{"compound": "monoclinic SnCaBa2Te4", "space_group": "No. 10", "method": "DFT (PBEsol)", "Debye temperature (elastic) [K]": 192.5}